First-principles data

crystal & case & functional & remark & q_Bader(ads) [e] & work function change upon adsorption, ΔΦ [eV] & harmonic ν_max of the adsorbate [cm-1] \\
\hline
iodine adatom on chlorine-precovered iridium (111) (7.8 × 10¹⁴ Cl atoms/cm²) & lateral cell area: 1.03 nm² & rev-vdW-DF2 & the layer rearranges into a higher form than its reference, and a lower one may exist; the search may have missed a lower arrangement of the layer & 0.17 & -0.23 & 132 \\